Task: estimate the DFT (r2SCAN) result for Cu2Lu [No. 74].
Answer: interband ε2 (3 eV) 9.2 and interband ε2 (5 eV) 5.7

Q: What does r2SCAN+rVV10 give for Ag2Te2Se [No. 2]?
A: The mean Bader basin volume (Ag) is 20.8 Å³, the mean Bader basin volume (Te) is 31.2 Å³ and the mean Bader basin volume (Se) is 25.5 Å³.

Task: estimate the DFT (r2SCAN) result for PdTi2C [No. 166].
Answer: unscreened plasma energy of free electrons 3.81 eV, least unscreened plasma energy over polarisations 2.88 eV, lowest plasmon 10.73 eV, sunlight absorbed by an opaque piece 46 %, daylight through a 10 nm film 31 % and width of hyperbolic range 0.00 eV

Task: estimate the DFT (r2SCAN) result for MnEuOSe [No. 36].
Answer: distance to the next valence band of its spin 0.00 eV

Task: estimate the r2SCAN+rVV10 result for C8H14N2O9 [P21].
Answer: distance to the next valence band 0.00 eV

Q: What does DFT (r2SCAN) give for TlHgGaF6 [P312]?
A: The energy above hull is 36 meV/atom, the cohesive energy is 3.44 eV/atom, the density is 6.09 g/cm³ and the formation energy with spin-orbit coupling is -2.229 eV/atom.

Q: What does DFT (r2SCAN) give for AlPt3Y2Si4 [No. 115]?
A: The states at the Fermi level is 0.26 per eV per atom.

Q: What does r2SCAN+rVV10 give for C11H12FIN4O3 [No. 1]?
A: The electron mass (at 15° from b) is 0.88 m_e and the electron mass (at 18° from the normal to the bc plane) is 3.8 m_e.

Task: estimate the r2SCAN+rVV10 result for Ca3LaTe4 [Cmmm].
Answer: interband ε2 (3 eV) 1.9 and interband ε2 (5 eV) 7.1

Q: What does DFT (r2SCAN) give for Y2CoPtAl4 [Amm2]?
A: The absorption of a small sphere in water (400 to 700 nm) is 17 μm²/μm³ and the absorption of a small sphere in water (700 to 1350 nm) is 5.6 μm²/μm³.

Q: What does DFT (r2SCAN) give for LaBa3Sb2O9 [No. 164]?
A: The elastic constant (C11) is 212 GPa, the elastic constant (C12) is 85.5 GPa, the elastic constant (C13) is 85.8 GPa, the elastic constant (C33) is 161 GPa, the elastic constant (C44) is 75.3 GPa and the elastic constant (C14) is -16.6 GPa.

Task: estimate the DFT (r2SCAN) result for Sc4NBrCl4 [No. 12].
Answer: wavelength (dip in reflectance) 650 nm and reflectance (dip in reflectance) 30 %

Task: estimate the DFT (r2SCAN) result for Sc(HPO4)(H2PO4)·H2O [No. 14].
Answer: nearest neighbours (H–O) 0.97 Å, nearest neighbours (P–O) 1.50 Å and nearest neighbours (Sc–O) 1.99 Å

Task: estimate the DFT (r2SCAN) result for MnFe4IrSi2 [P-4m2].
Answer: net magnetic moment 1.52 μB per atom

Task: estimate the DFT (r2SCAN) result for Fe4ZrAs2 [No. 136].
Answer: volume 14.1 Å³ per atom

Q: What does DFT (r2SCAN) give for RhRuMoW [No. 47]?
A: The absorption of a small sphere in water (400 to 700 nm) is 8.1 μm²/μm³ and the absorption of a small sphere in water (700 to 1350 nm) is 3.6 μm²/μm³.

Q: What does DFT (r2SCAN) give for Rh5TiSc2B2 [No. 127]?
A: The volume is 13.4 Å³ per atom.

Q: What does r2SCAN+SOC give for C4H5N2SCl [No. 63]?
A: The valence spin splitting is 0.00 meV, the valence spin splitting coefficient α is 0.00 eV Å, the conduction spin splitting is 0.00 meV and the conduction spin splitting coefficient α is 0.00 eV Å.

Q: What does r2SCAN+U give for NiCr2Ti3P6O24 [No. 1]?
A: The elastic constant (C44) is 62.8 GPa, the elastic constant (C55) is 58.3 GPa, the elastic constant (C66) is 58.3 GPa, the elastic constant (C14) is -1.3 GPa, the elastic constant (C15) is 11.6 GPa and the elastic constant (C16) is -4.3 GPa.

Task: estimate the DFT (r2SCAN) result for In6Ni6Ca [No. 71].
Answer: elastic constant (C44) 39.7 GPa, elastic constant (C55) 55.4 GPa and elastic constant (C66) 41.4 GPa

Q: What does DFT (r2SCAN) give for HfY4As5 [No. 87]?
A: The plasma frequency is 3.42 eV, the rms Fermi velocity is 7.44 ×10⁵ m/s, the resistivity times mean free path is 31.7 ×10⁻¹⁶ Ω m², the lowest plasma frequency is 3.35 eV, the highest plasma frequency is 3.54 eV and the resistivity times mean free path along best axis is 29.4 ×10⁻¹⁶ Ω m².

Task: estimate the r2SCAN+SOC result for C3HF6KO4S2 [No. 15].
Answer: valence spin splitting 0.00 meV, valence spin splitting coefficient α 0.00 eV Å, conduction spin splitting 0.00 meV and conduction spin splitting coefficient α 0.00 eV Å

Q: What does r2SCAN+rVV10 give for AlBi3S6 [No. 36]?
A: The elastic constant (C44) is 18.4 GPa, the elastic constant (C55) is 18.2 GPa and the elastic constant (C66) is 14.8 GPa.

Q: What does r2SCAN+rVV10 give for K4OIBr [I4mm]?
A: The electron mass (in the ab plane) is 0.39 m_e and the electron mass (along c) is 0.44 m_e.